SnAg5Pd6 in P2/m
functional: DFT-r2SCAN
ρ_calc: 11.02 g/cm3
decomposition energy (negative if stable): 19 meV per atom
cohesive energy: 3.71 eV atom⁻¹
density of states at the Fermi level: 0.22 per eV per atom

LaYMg6 in R-3m
functional: DFT-r2SCAN
total magnetic moment per atom: 0.00 μ_B/atom

Ru7Th4Sb6 in Im-3m, (211) surface
functional: r²SCAN+rVV10
surface energy: 1.60 J/m2

Zn8CdMg15Se16S8 in P1
functional: r²SCANh
total magnetic moment per atom: 0.00 μ_B/atom

Ni4MgAs2 in P4_2/mnm, (110) surface
functional: learned potential, on a structure that it relaxed and DFT didn't
MLIP adsorption energy of N (MLIP-relaxed structure, no DFT relaxation): -0.03 eV

InNbHf2 in P4/mmm
functional: r²SCAN+rVV10
ρ_calc: 11.36 g/cm3
decomposition energy (negative if stable): -3 meV per atom
cohesive energy: 5.89 eV atom⁻¹
density of states at the Fermi level: 0.83 per eV per atom

LiNdTi2O6 in Pmc21, (010) surface
functional: the study of adsorption in HSE06 (starting from r²SCAN's structures)
ΔE_ads(OH) at the HSE06 level: 1.31 eV

Ta7Fe6 in R-3m
functional: DFT-r2SCAN
cell volume per atom: 14.8 Å3/atom